According to GGA-PBEsol, the band of the O-H stretch of hydrogen-bonded OH bonded to Mo (one mode per cell) at the reacting site after the step O-MoOCl3* + H2O → O-MoOCl2(OH)* + HCl (earlier: MoOCl4 binds at O-H and loses Cl as HCl) on Q³ α-cristobalite SiO<sub>2</sub>(101) surface (4.9 SiOH nm⁻²) (1.6 nm² cell) (remark: not checked against measurements; the product may have lower forms; rough, from few k-points) has an in-plane IR intensity per cell (x + y) of 3900 km/mol.